Simulation summary

Task: estimate the DFT-HSE06 result for AgCu2AsTe4 [I-42m] (under biaxial strain of +0.8% in the (001) plane) (remark: doubtful).
Answer: theoretical band gap 0.29 eV

Task: estimate the DFT-HSE06 result for TaVMo2 [C2/m].
Answer: density of states within about 0.2 eV of the Fermi level 0.633 states/eV per atom and mean Fermi velocity 6.408 10⁵ m/s

Q: What does r2SCAN+rVV10 give for Y3PdZn3Si2 [P-62m]?
A: The density of states within about 0.2 eV of the Fermi level is 0.395 states/eV per atom.

Q: What does DFT-r2SCAN give for Li2AgBiCl6 [R3]?
A: The lattice constant a is 6.673 Å, the lattice constant c is 18.06 Å, the density is 3.888 g/cm³ and the mean distance to the nearest neighbour is 2.552 Å.